Relaxed structures from a DFT study of the gas-phase protolysis WO2Cl2 + CH3CH(CH3)OH → WO2(CH3CH(CH3)O)Cl + HCl

They can include metastable forms and fragments. Learned potentials proposed many of the starting structures.

A free molecule (3 C, 1 Cl, 7 H, 3 O and 1 W atoms, singlet), relaxed in ωB97X-D3(BJ):
15
pbc="F F F"
W 1.811 0.597 1.124
C -0.195 -1.067 -1.378
H 0.374 -2.007 -1.337
H 0.455 -0.275 -1.783
H -1.044 -1.202 -2.065
C -0.699 -0.685 0.004
H -1.325 -1.494 0.413
C -1.465 0.629 0.032
H -2.372 0.554 -0.586
H -0.845 1.446 -0.373
H -1.767 0.882 1.059
O 0.427 -0.609 0.911
Cl 1.425 1.954 2.907
O 3.254 -0.267 1.35
O 1.966 1.546 -0.277

The reactants' complex (3 C, 2 Cl, 8 H, 3 O and 1 W atoms, singlet), relaxed in ωB97X-D3(BJ):
17
pbc="F F F"
W -0.05 0.278 2.423
Cl 0.15 0.345 4.688
Cl -2.303 -0.383 2.584
O 0.421 1.845 1.986
O 1.189 -0.803 1.997
C -0.692 -0.673 -1.997
H -1.22 0.233 -2.333
H -0.05 -1.025 -2.818
H -1.432 -1.465 -1.793
C 0.16 -0.378 -0.775
H 0.67 -1.29 -0.425
C 1.17 0.731 -0.99
H 1.769 0.906 -0.087
H 0.663 1.669 -1.263
H 1.851 0.444 -1.805
O -0.736 0.038 0.312
H -1.559 -0.472 0.298
